Calculated properties

Cd3ZnTe4 in No. 121, temperature: 300, bands: hse06, carriers: electrons, doping: 19
functional: AMSET (r2SCAN's bands fitted to HSE06's, with spin-orbit coupling)
AMSET-predicted Seebeck coefficient α at 300 K for 10¹⁹ cm⁻³ electron doping: -79 μV K⁻¹

K3Au3P2 in No. 166, temperature: 300, carriers: electrons, doping: 19
functional: AMSET in r2SCAN
AMSET-predicted Seebeck coefficient α at 300 K for 10¹⁹ cm⁻³ electron doping: -327 μV K⁻¹

InSi2SCl in No. 156, temperature: 300, bands: hse06, carriers: electrons, doping: 19
functional: AMSET (r2SCAN's bands fitted to HSE06's, with spin-orbit coupling)
AMSET-predicted Seebeck coefficient α at 300 K for 10¹⁹ cm⁻³ electron doping: -167 μV K⁻¹
maximum n-type power factor at 300 K (AMSET): 7.5 μW/(cm K²)
peak n-type ZT at 300 K with an assumed lattice thermal conductivity: 0.19

PtI2 in No. 12, temperature: 300, carriers: electrons, doping: 19
functional: AMSET in r2SCAN with spin-orbit coupling
AMSET-predicted Seebeck coefficient α at 300 K for 10¹⁹ cm⁻³ electron doping: -328 μV K⁻¹

Mg2GeO4 in Pnma, temperature: 300, bands: hse06, carriers: electrons, doping: 19
functional: AMSET (r2SCAN's bands fitted to HSE06's, with spin-orbit coupling)
AMSET-predicted Seebeck coefficient α at 300 K for 10¹⁹ cm⁻³ electron doping: -157 μV K⁻¹

Rb2CaBiI in No. 129, temperature: 300, bands: hse06, carriers: electrons, doping: 19
functional: AMSET (r2SCAN's bands fitted to HSE06's, with spin-orbit coupling)
AMSET-predicted Seebeck coefficient α at 300 K for 10¹⁹ cm⁻³ electron doping: -139 μV K⁻¹

chalcopyrite ZnSiP2 in No. 122, temperature: 300, carriers: electrons, doping: 19
functional: AMSET in r2SCAN with spin-orbit coupling
AMSET-predicted Seebeck coefficient α at 300 K for 10¹⁹ cm⁻³ electron doping: -273 μV K⁻¹

CsScPb in P4/nmm, temperature: 300, carriers: electrons, doping: 19
functional: AMSET in r2SCAN with spin-orbit coupling
AMSET-predicted Seebeck coefficient α at 300 K for 10¹⁹ cm⁻³ electron doping: -466 μV K⁻¹

BaCdAsI in No. 164, temperature: 300, bands: hse06, carriers: electrons, doping: 19
functional: AMSET (r2SCAN's bands fitted to HSE06's, with spin-orbit coupling)
AMSET-predicted Seebeck coefficient α at 300 K for 10¹⁹ cm⁻³ electron doping: -173 μV K⁻¹